## Cu₃Si (copper silicide) (Pm-3m, cubic), (111) surface, slab thickness = 4.2 Å
r2SCAN results
mean NN distance: 2.509 Å
separation of the film's two opposite outermost atomic planes: 2.120 Å
closest atom–atom distance: 2.509 Å

## Cu₆MnO₈ (copper manganese oxide) (I4/mmm, tetragonal)
PBEsol results
DOS within ~0.4 eV of EF: 0.410 states/eV per atom
spin polarization P close to the Fermi level: 11.35 %
largest atomic spin magnetic moment: 3.466 μB

## Cd₅ZnTe₆ (cadmium zinc telluride) (R3, rhombohedral), Sb-on-Te substitution (Sb_Te) (site 3 of 4), 1/12 substitution
PBEsol results
remark: doubtful
net spin magnetic moment per cell: 0.472 μB
largest atomic spin magnetic moment: 0.067 μB

## BaPdSiGe2 (I4mm), Sn substituting for Ge, 1 in 10
MS-B86bl results
remark: doubtful: it includes the strain energy of another functional's geometry
substitutional energy: 0.10 eV

## Ag₃TaSe₂Te₂ (Cmm2, orthorhombic), neutral missing Ta atom (V_Ta), cell size N_atoms = 32
HSE06 results
remark: doubtful: the moment doesn't fit the electron count, so bands are partly filled on this k-mesh
calculated widest band gap in the vicinity of the Fermi level: 1.152 eV
calculated gap between the highest occupied and lowest unoccupied levels: 0.000 eV
net spin magnetic moment per cell: 1.76 μB
largest atomic spin magnetic moment: 0.441 μB

## Sc₃Pd₂Al₃Si (scandium palladium aluminum silicide) (P31m, trigonal), Ag-on-Pd substitution (Ag_Pd), 1/12 substitution
r²SCAN+SOC results
DOS within ~0.4 eV of EF: 0.456 states/eV per atom

## WP₂ (tungsten phosphide) (C2/m, monoclinic)
SOGGA results
remark: doubtful: it includes the strain energy of another functional's geometry
ΔHf: -0.50 eV/atom

## RuIrCu (P4/nmm)
MACE-MPA-0 (machine-learned potential) results
remark: without LO-TO splitting
highest-frequency Γ mode without LO–TO splitting: 212 cm⁻¹

## TaW3Mo4Ru4Pt4 (Immm)
SevenNet-0 (machine-learned potential) results
GH: 50.09 GPa
E_VRH: 142.1 GPa
maximum zone-centre vibrational frequency of the computational cell: 189.3 cm⁻¹
mixing energy relative to WMoRuPt and TaMoRuPt in the Pmmm structure: 0.286 meV per atom
νH: 0.418
polycrystalline P-wave velocity: 4.802 km s⁻¹

## BaSr5O6 (C2/m)
HSE06 results
calculated Eg: 4.44 eV

## Ta-Mo-Fe compound Ta₅Mo₄Fe (P4/mmm, tetragonal)
r²SCAN+rVV10 results
DOS within ~0.4 eV of EF: 0.663 states/eV per atom
spin polarization P close to the Fermi level: 6.30 %
largest atomic spin magnetic moment: 1.734 μB

## Sc₃Ti₅N₈ (scandium titanium nitride) (R-3m, rhombohedral), O-on-N substitution (O_N) (next to 3 Sc and 3 Ti), O doping level: 6.25%
HSE12s results
DOS within ~0.4 eV of EF: 0.288 states/eV per atom

## Pt6Cu5As (Immm)
BEEF-vdW results
DOS within ~0.4 eV of EF: 0.448 states/eV per atom

## PtNi8 (I4/mmm), (100) surface, 7.5 Å film
HSEsol results
remark: doubtful: the cells may be in different spin or electronic states, so their differences needn't come from the stated change
electron work function: 4.21 eV

## (10-10)-oriented ordered Sc₀.₅Ga₀.₅N surface (R-3m, rhombohedral), slab thickness = 4.5 Å
sX-LDA results
VBM depth below vacuum: 3.44 eV

## Fe-Co-Ga compound FeCo₂Ga (Fm-3m, cubic)
PBEsol+DMFT results
largest paramagnetic-state d-shell local moment at long times: 2.594 μB
largest unscreened (instantaneous) d-shell local moment: 2.797 μB